Q: What does r2SCAN on r2SCAN+rVV10 geometries give for reacted MeSO3H (split into CH3O3S (on Si) and H (on O)) on dehydrated a-SiO₂ surface carrying free OH groups (1.4 per nm²) alongside strained, exposed Si atoms (coverage 0.69 per nm²) (remark: one small patch, and a learned potential made the glass; the surface is metastable, as it has a lower form; other products may be lower)?
A: The adsorbate-induced vacuum level shift relative to the adsorbate-free surface is -0.56 eV.

Q: What does r2SCAN on r2SCAN+rVV10 geometries give for intact adsorbed AlMe2Cl on Si(100)-(2×1), with one OH and one H on each dimer, and every OH on the same side of the row (coverage 0.85 per nm²)?
A: The adsorbate-induced vacuum level shift relative to the adsorbate-free surface is 0.60 eV.